DFT results

Task: estimate the DFT (PBEsol) result for gold incorporated on the scandium sublattice (site 1 of 2) in Y3ScO6 (space group R-3) (1/4 substitution).
Answer: net spin moment of the cell 2 μB and largest spin moment on one atom 0.847 μB